Computed values

1. polar o-phase (Pca21) Hf0.5Zr0.5O2 (111) layer between two grounded Ir (111) contacts, 6 cation planes thick, ordered alloy, fcc Ir strained to fit the film, abrupt single-domain model, polarization counted from cubic fluorite, with 1/2 O added and 1/2 H added for each outermost cation at its top interface, polarized away from the top interface: TASK on r2SCAN+rVV10 geometries (remark: not checked against measurements) electric field in the film perpendicular to the interfaces (positive in the polarisation direction) -2.2 MV/cm
2. (001)-oriented polar orthorhombic Hf0.5Zr0.5O2 (space group Pca2_1) between short-circuited carbon-terminated TiC(111) electrodes, 8 cation planes thick, ordered alloy, rock-salt TiC strained to fit the film, single domain, polarization counted from cubic fluorite: TASK on r2SCAN+rVV10 geometries (remark: not checked against measurements; an electrode reconstructed; an interface reacted) electric field in the film perpendicular to the interfaces (positive in the polarisation direction) 2.9 MV/cm
3. polar o-phase (Pca21) Hf0.5Zr0.5O2 (001) layer between two grounded Rh (001) contacts, 8 cation layers thick, ordered alloy, fcc Rh strained to match the film, abrupt interfaces, single domain, polarization relative to cubic fluorite: RPBE on r2SCAN+rVV10 geometries (remark: not checked against measurements; the electrode is strained by up to 6.2%; an electrode reconstructed) electric field in the film perpendicular to the interfaces (positive in the polarisation direction) 3.7 MV/cm
4. shorted FeCAP made of (111)-oriented Pca21 ZrO2 and Ru(0001) electrodes, 6 cation planes thick, hcp Ru strained to fit the film, abrupt single-domain model, polarization counted from cubic fluorite, with 1/2 N added for each outermost cation at its top interface, polarized toward the top interface: TASK on r2SCAN+rVV10 geometries (remark: not checked against measurements) electric field in the film perpendicular to the interfaces (positive in the polarisation direction) 2.6 MV/cm
5. short-circuited Ag(001)/PbZr0.5Ti0.5O3(001)/Ag(001) capacitor with a tetragonal P4mm film, 16 cation planes thick, ending in (Zr,Ti)O2 below and PbO above, ordered alloy, fcc Ag strained to fit the film, single domain, polarized toward the top interface: PBEsol on r2SCAN+rVV10 geometries (remark: not checked against measurements; sensitive to the k-mesh) electric field in the film perpendicular to the interfaces (positive in the polarisation direction) -2.1 MV/cm
6. shorted FeCAP made of (001)-oriented Pca21 Hf0.5Zr0.5O2 and W(110) electrodes, 8 cation planes thick, ordered alloy, bcc W strained to the film, abrupt single-domain model, polarization referenced to cubic fluorite, at the top interface all outermost cations replaced by Ta and 1/2 O added per outermost cation, P pointing away from the top interface: r2SCAN+rVV10 (remark: not checked against measurements) electric field in the film perpendicular to the interfaces (positive in the polarisation direction) 0.0 MV/cm
7. (001)-oriented SrRuO3/P4mm-PbTiO3/SrRuO3 heterostructure with RuO2-terminated electrodes under short-circuit boundary conditions, 17-cation-plane film, PbO termination, cubic perovskite SrRuO3 electrodes coherently strained to the film, sharp single-domain model, top terminal cation plane fully Ca-substituted, polarization pointing down, away from the top interface: r2SCAN+rVV10 (remark: not checked against measurements; sensitive to spin; a band edge is near the Fermi level in r2SCAN+rVV10, so carriers may spill into the film) electric field in the film perpendicular to the interfaces (positive in the polarisation direction) -4.4 MV/cm
8. shorted MIM capacitor with a wurtzite Al0.67Sc0.33N(0001) dielectric and W(110) electrodes, 8 cation planes thick, ordered alloy with zigzag chains of the rarer cation, bcc W strained to fit the film, abrupt single-domain model, with 1/3 N removed for each outermost cation at its top interface, polarized away from the top interface: RPBE on r2SCAN+rVV10 geometries (remark: not checked against measurements) electric field in the film perpendicular to the interfaces (positive in the polarisation direction) 2.8 MV/cm
9. (001)-oriented polar orthorhombic Hf0.5Zr0.5O2 (space group Pca2_1) between short-circuited nitrogen-terminated TiN(111) electrodes, 8 cation planes thick, ordered alloy, rock-salt TiN strained to fit the film, abrupt single-domain model, polarization counted from cubic fluorite, with 1/2 O added and 1/2 H added for each outermost cation at its top interface, polarized toward the top interface: r2SCAN+rVV10 (remark: not checked against measurements; an electrode reconstructed) electric field in the film perpendicular to the interfaces (positive in the polarisation direction) 1.4 MV/cm
10. (001)-oriented polar orthorhombic HfO2 (space group Pca2_1) between short-circuited titanium-terminated TiN(111) electrodes, 8 cation planes thick, rock-salt TiN strained to fit the film, abrupt single-domain model, polarization counted from cubic fluorite, with 1/2 O added for each outermost cation at its top interface, polarized away from the top interface: RPBE on r2SCAN+rVV10 geometries (remark: not checked against measurements) electric field in the film perpendicular to the interfaces (positive in the polarisation direction) 1.9 MV/cm
11. short-circuited Fe(001)/KNbO3(001)/Fe(001) capacitor with a tetragonal P4mm film, thickness 17 cation planes, terminated by KO, body-centered cubic iron strained to match the ferroelectric, abrupt junctions, single-domain state: LDA on r2SCAN+rVV10 geometries (remark: not checked against measurements; sensitive to the k-mesh; carriers spilled into the film in r2SCAN+rVV10, so barriers and fields reflect a pinned band edge, not the interface) electric field in the film perpendicular to the interfaces (positive in the polarisation direction) -2.1 MV/cm
12. short-circuited Rh(001)/PbZr0.5Ti0.5O3(001)/Rh(001) capacitor with a tetragonal P4mm film, 16 cation planes thick, ending in (Zr,Ti)O2 below and PbO above, ordered alloy, fcc Rh strained to fit the film, single domain, polarized away from the top interface: LDA on r2SCAN+rVV10 geometries (remark: not checked against measurements; the electrode is strained by up to 6.0%; an interface reacted) electric field in the film perpendicular to the interfaces (positive in the polarisation direction) -1.4 MV/cm